* InAlAsSb (Pmm2, orthorhombic): HSE06@PBE calculated direct gap E_g,dir 0.761 eV
* Ga5Al2P2As5 (R3m), +1.5% uniaxial strain along [1-100]: DFT (PBE) mean transverse strain ε_trans -0.321 %
* In2GaAlO6 (Cm, monoclinic), (001) biaxial strain, ε_∥ = +4.5%, ε_⊥ = 0: DFT (PBEsol) conduction-band effective mass 0.18 mₑ
* cubic PbZrO3 (Pm-3m): AM05 conduction-band effective mass 0.27 mₑ
* BiScO3 (P4mm, tetragonal): DFT (PBEsol) (remark: doubtful: it includes the strain energy of another functional's geometry) relative total energy (R3c phase taken as zero) 89.24 meV per atom
* Ga2PSb (P-4m2, tetragonal): PBE+D3(BJ) volume per atom 24.4 Å³/atom
* anyuiite (Pb2Au): SCAN average DOS within approximately ±0.2 eV of the Fermi level 0.353 states/eV per atom
* Mo6PtAl (Pm-3, cubic), under uniaxial strain of -1.5% in the [110] direction: EAM (force field) volume per atom 16.1 Å³/atom
* RuCoNi2Si8 (P4mm, tetragonal), under biaxial strain of -1% in the (001) plane: PET-OMat-S (machine-learned potential) E_strained − E_unstrained 1.028 meV per atom, mean in-plane stress σ_∥ (positive = tensile) -1.250 GPa
* rock-salt KBr (Fm-3m, cubic): PW91 calculated direct gap E_g,dir 4.328 eV [lab value: band gap = 7.49 eV (NaCl structure)]
* Pb3Zr2TiO9 (Cm, monoclinic), under uniaxial strain of +2.25% in the [001] direction: DFT (PBE) cell parameter a 10.16 Å, unit-cell parameter b 5.817 Å, c 7.332 Å, density 7.635 g/cc, mean distance to the closest neighbouring atom 2.069 Å, shortest Zr–neighbor distance in the first coordination shell 2.001 Å
* alpha-GeTe, under biaxial strain of +3% in the (0001) plane: MACE-MPA-0 (machine-learned potential) E_strained − E_unstrained 10.88 meV per atom, mean in-plane stress σ_∥ (positive = tensile) 2.031 GPa
* Hf3Si3N8 (R3): DFT (PBEsol) density 7.569 g/cc, mean distance to the closest neighbouring atom 1.803 Å, cell parameter a 9.133 Å, c 6.667 Å, mean distance d_avg of the 4 nearest atoms from the Hf site 2.081 Å
* LiNaClBr (R3m), +1.5% biaxial strain in the (0001) plane: DFT (PBE) cell parameter a 4.012 Å, c 19.38 Å, density 2.679 g/cc, mean distance to the closest neighbouring atom 2.767 Å, shortest Cl–neighbor distance in the first coordination shell 2.735 Å, d_max from Cl to its first coordination shell 2.830 Å
* TiMo7 (P2/m, monoclinic), [100]–[010] shear strain: +1.8%: LDA (VWN) average DOS within approximately ±0.2 eV of the Fermi level 0.554 states/eV per atom
* Nb3WC4 (Pm-3m, cubic): DFT (PBEsol) volume per atom 10.8 Å³/atom
* B3As2Sb (P3m1, trigonal), uniaxial [0001] strain of -2.4%, laterally clamped: DFT (PBEsol) lowest optical-branch frequency at the BZ center (negative for an imaginary mode) 96.17 cm^-1, mean electronic dielectric constant ε_∞ 10.42, n_∞ (orientational average) 3.228
* ScBi2FeO6 (C2/m, monoclinic): DFT (PBE) magnetic moment 0.29 μB per atom
* Nb3AlC2 (P6_3/mmc, hexagonal): MACE-MPA-0 (machine-learned potential) Hill-averaged shear modulus G_H 116.9 GPa, Young's modulus E in the Hill approximation 297.5 GPa, elastic constant C11 364.9 GPa, elastic constant C12 142.6 GPa, elastic constant C13 146.0 GPa, elastic constant C33 363.5 GPa
* Ti4In2CO (P-3m1), -1% biaxial strain in the (0001) plane: DFT (PBEsol) cell parameter a 3.061 Å, c 13.97 Å, density 6.582 g/cc, mean distance to the closest neighbouring atom 2.304 Å, shortest O–neighbor distance in the first coordination shell 2.098 Å, d_max from O to its first coordination shell 2.098 Å
* TaNbAl6 (Cmmm, orthorhombic): WC average DOS within approximately ±0.2 eV of the Fermi level 0.136 states/eV per atom
* Ge5HfN8 (I-4, tetragonal): DFT (PBE) conduction-band effective mass 0.20 mₑ
* Mg3S2Se (I-4m2, tetragonal): DFT (PBEsol) volume per atom 23.7 Å³/atom
* PbSi2C3 (P6_3mc, hexagonal), (11-20) biaxial strain, ε_∥ = +3%, ε_⊥ = 0: DFT (PBEsol) E_strained − E_unstrained 28.61 meV per atom, mean in-plane stress σ_∥ (positive = tensile) 11.36 GPa
* AuCu5Sn6 (P-3m1, trigonal), at a pressure of 4 GPa: DFT (PBEsol) volume per atom 18.2 Å³/atom
* zinc-blende AlAs (F-43m, cubic): GW (G₀W₀@PBE) calculated E_gap 2.05 eV [lab value: band gap = 2.2 eV (298 K)]
* PtPd2Ni3Si3 (Amm2), -0.8% biaxial strain in the (010) plane: PET-OMAD-S (machine-learned potential) volume per atom 12.3 Å³/atom
* WMoAl10 (P312, trigonal), [11-20]–[1-100] shear strain: +6.75%: PET-OMat-S (machine-learned potential) E_strained − E_unstrained 19.24 meV per atom, shear stress τ 5.393 GPa
* Li2SbNbO6 (R-3): DFT (PBEsol) density 5.130 g/cc, mean distance to the closest neighbouring atom 1.969 Å, cell parameter a 5.148 Å, c 13.73 Å, mean distance d_avg of the 6 nearest atoms from the Sb site 1.987 Å
* CdMgTe2 (P3m1, trigonal): DFT (PBE) calculated E_gap 1.05 eV
* K2VNbO6 (Fm-3m, cubic): rSCAN heat of formation -2.51 eV/atom
* WMo (Cmmm, orthorhombic): DFT (PBEsol) (remark: doubtful: it includes the strain energy of another functional's geometry) heat of formation 0.01 eV/atom